- hafnon (hafnium(IV) silicate), substitutional iron impurity at the silicon site (Fe(Si)): r2SCAN on-site magnetic moment of Fe in the +2 charge state, integrated over the PAW sphere 1.33 Bohr magnetons, on-site magnetic moment of Fe in the +1 charge state, integrated over the PAW sphere 2.32 Bohr magnetons, on-site magnetic moment of Fe in the 0 charge state, integrated over the PAW sphere 3.14 Bohr magnetons, on-site magnetic moment of Fe in the -1 charge state, integrated over the PAW sphere 3.98 Bohr magnetons, on-site magnetic moment of Fe in the -2 charge state, integrated over the PAW sphere 3.47 Bohr magnetons, on-site magnetic moment of Fe in the -3 charge state, integrated over the PAW sphere 2.88 Bohr magnetons